Computed values

Compound & Symmetry & Case & Functional & Remark & Result \\
\hline
rutile GeO2 & P42/mnm & Ba on Ge's site, in the growth that favours it most, with chemical potentials relative to the elements of -6.43 eV for Ba and -3.25 eV for Ge & r²SCAN with HSE06 band edges & not checked against measurements & defect formation energy ΔH$_D$,q (q = 0, E$_F$ = E$_V$) 11.06 eV; defect formation energy ΔH$_D$,q (q = -1, E$_F$ = E$_V$) 12.60 eV; defect formation energy ΔH$_D$,q (q = -2, E$_F$ = E$_V$) 14.97 eV; formation energy for E$_F$ in the middle of the band gap 10.73 eV \\
orthorhombic silicon carbodiimide nitride (Si$_2$CN$_4$) & Aea2, #41 & Ar$_{\mathrm{i}}$ defect, dopant-favourable growth limit, μ_Ar − μ_Ar(elemental) = 0 eV & r²SCAN with HSE06 band edges & a lower state may be missing; an unsure finite-size correction; not checked against measurements & defect formation energy ΔH$_D$,q (q = -4, E$_F$ = E$_V$) 21.43 eV \\
tetragonal ordered Mg$_{0.5}$Zn$_{0.5}$Se & P$\bar{4}$m2, #115 & Pd$_{\mathrm{Zn}}$ defect, chemically ordered alloy, growth conditions giving the lowest formation energy, Δμ(Pd) = -0.26 eV, Δμ(Zn) = -1.15 eV with respect to elemental Pd and Zn & r²SCAN+rVV10 with HSE06 band edges & an unsure finite-size correction; not checked against measurements & defect formation energy ΔH$_D$,q (q = +3, E$_F$ = E$_V$) 1.80 eV \\
Al4Sb3As & P-43m & interstitial Ni, an ordered alloy, in the growth that favours it most, with chemical potentials relative to the elements of -0.86 eV for Ni & r²SCAN+rVV10 with HSE06 band edges & a lower state may be missing; not checked against measurements & defect formation energy ΔH$_D$,q (q = +2, E$_F$ = E$_V$) 1.66 eV; defect formation energy ΔH$_D$,q (q = +1, E$_F$ = E$_V$) 1.76 eV; defect formation energy ΔH$_D$,q (q = 0, E$_F$ = E$_V$) 2.05 eV; defect formation energy ΔH$_D$,q (q = -1, E$_F$ = E$_V$) 3.84 eV; defect formation energy ΔH$_D$,q (q = -2, E$_F$ = E$_V$) 5.23 eV; formation energy for E$_F$ in the middle of the band gap 2.05 eV \\
tetragonal ordered In$_{0.5}$Al$_{0.5}$P & P$\bar{4}$m2, #115 & Mn$_{\mathrm{In}}$ defect, optimal growth conditions for doping, Mn at -0.71 eV and In at -0.25 eV on a chemical-potential scale where the pure elements are 0 & r²SCAN with HSE06 band edges & the defect may not keep this charge in a larger cell; not checked against measurements & defect formation energy ΔH$_D$,q (q = +2, E$_F$ = E$_V$) 1.33 eV; defect formation energy ΔH$_D$,q (q = -2, E$_F$ = E$_V$) 4.56 eV \\